DFT results

Formula, Symmetry, Case, Method, Remark, Result
Zr4PtCu, P4/mmm, "Al at the Pt position, sublattice concentration 1/4", HSE03, -, DOS near EF (about ±0.4 eV) 0.569 states/eV per atom
CoNiCu2, R3m, "(11-20) facet, t_film = 7.4 Å", r2SCAN, -, DOS near EF (about ±0.2 eV) 0.572 states/eV per atom; electron spin polarization in an energy window around EF -42.59 %; largest single-site spin moment (m_max) 2.122 Bohr magnetons
Ti3Ga, Pm-3m, "(111) facet, t_film = 9.2 Å", r2SCAN, -, nearest-neighbor distance averaged over all atoms 2.763 angstrom; slab thickness between the outermost nuclei 7.014 angstrom; shortest interatomic contact 2.751 angstrom
SrCd2Ge2, I4/mmm, "(100) facet, t_film = 8.9 Å", LDA, -, theoretical bandgap 0.0 eV
Sc2RhPd, Immm, -, r2SCAN, -, elastic Debye temperature θD 290.9 K
InMnGaF6, P312, -, PBEsol, -, c33 34.48 GPa; c44 10.06 GPa; largest single-site spin moment (m_max) 4.352 Bohr magnetons; Poisson's ratio (Voigt–Reuss–Hill average) 0.360; polycrystalline longitudinal elastic wave velocity vl 3.628 km/s; transverse elastic wave velocity in the polycrystal 1.698 km/s
Ba2GaAsO, P-1, "neutral As-site vacancy, periodic cell with 30 atoms", PBEsol, "doubtful: the moment doesn't fit the electron count, so bands are partly filled on this k-mesh", net spin magnetization integrated over the cell 0.660 Bohr magnetons; largest single-site spin moment (m_max) 0.013 Bohr magnetons
YGa3, C2/m, -, r2SCAN, -, lattice parameter a 10.81 angstrom; unit-cell parameter b 6.241 angstrom; cell parameter along the c axis 7.697 angstrom
Na3WO4Cl, P4/nmm, "S at the O position, sublattice concentration 1/16", HSE06, -, lattice parameter a 7.631 angstrom; cell parameter along the c axis 5.414 angstrom; ⟨dNN⟩ at the dopant site 2.198 angstrom; lattice volume change on a per-atom basis 3.910 %
ZnAl3, P4/mmm, "(110) surface, 8.0 Å film", PET-OMat-S (machine-learned potential), -, γ_surf 0.9 J/m2
RhCu4Al5, P4/m, -, PBEsol, -, lowest zone-center optical phonon frequency (negative if imaginary) 101.3 cm^-1
ordered In0.6Al0.4Sb, I-4m2, "(100) facet, t_film = 9.0 Å", PBEsol, -, E_vac − E_VBM 4.6 eV
Sr6AsPSb2, Pmm2, -, HLE17, -, theoretical bandgap 1.4 eV
TiGa6, P63/mmc, "Nb at the Ti position, sublattice concentration 1/6", r2SCAN, -, DOS near EF (about ±0.4 eV) 0.383 states/eV per atom
Ag2SnSe2Te, Cmc21, "(010) facet, t_film = 3.8 Å", HSE06, -, theoretical bandgap 1.8 eV
FePdNi4, C2/m, "(110) surface, 6.4 Å film", r2SCAN, -, net magnetization 1.1 μB per atom
HfCuSiAs, P4/nmm, "(100) facet, t_film = 5.4 Å", AM05, -, vacuum work function 4.5 eV
Hf8Ga2C3N3, P-3m1, "neutral C self-interstitial, vs. pure elements, 48 atoms/cell", r2SCAN, -, E_f 2.0 eV
Ag3InSn2, Cmcm, "(010) facet, t_film = 4.3 Å", LDA, -, theoretical bandgap 0.0 eV
MnCu2O5, C2/m, "neutral Cu-site vacancy (4-fold site), periodic cell with 32 atoms", r²SCAN+rVV10, -, DOS near EF (about ±0.4 eV) 0.329 states/eV per atom; electron spin polarization in an energy window around EF 13.50 %; net spin magnetization integrated over the cell 5.181 Bohr magnetons; largest single-site spin moment (m_max) 0.676 Bohr magnetons
Ti3Sn, Pm-3m, -, r²SCAN+D3(BJ)-ATM, -, DOS near EF (about ±0.4 eV) 1.334 states/eV per atom
Ti5Sn3, P63/mcm, "As at the Sn position, 16.7% As doping", AM05, -, DOS near EF (about ±0.4 eV) 0.925 states/eV per atom
ZrIn3, I4/mmm, "(100) facet, t_film = 10.6 Å", MS-B86bl, -, theoretical bandgap 0.0 eV
Pt4Pd3Sb, C2/m, "Pb at the Sb position, sublattice concentration 1/4", optB88-vdW, "doubtful: the k-mesh, or the interpolation on it, may be too coarse", DOS near EF (about ±0.4 eV) 1.028 states/eV per atom
SnB2TiO6, R-3, "neutral O-site vacancy, vs. pure elements, 40 atoms/cell", mBEEF, doubtful: it includes the strain energy of another functional's geometry, E_f 5.8 eV
ScVFe2, P4/mmm, -, PET-OMat-S (machine-learned potential), -, lowest zone-center optical phonon frequency (negative if imaginary) 130.3 cm^-1
TiAl2, Pmmn, "(010) facet, t_film = 9.4 Å", SG4, doubtful: it includes the strain energy of another functional's geometry, γ_surf 1.8 J/m2
PtPbAsO6, P312, "neutral H interstitial, vs. pure elements, 27 atoms/cell", HSE06, doubtful: it includes the strain energy of another functional's geometry, E_f -1.6 eV
BaMg2Ge2, I4/mmm, "Li at the Mg position, sublattice concentration 1/10", TASK, -, DOS near EF (about ±0.4 eV) 0.168 states/eV per atom
Cd2OSe, I-42d, -, r2SCAN, -, heat of formation -0.9 eV atom⁻¹
K4Na2PSb, Amm2, -, r2SCAN, -, average volume per atom 34 Å^3/atom
Fe7B3, P63mc, "S at the B position, sublattice concentration 1/12", HSE06, -, DOS near EF (about ±0.4 eV) 0.266 states/eV per atom; electron spin polarization in an energy window around EF -32.48 %; net spin magnetization integrated over the cell 68.24 Bohr magnetons; largest single-site spin moment (m_max) 2.803 Bohr magnetons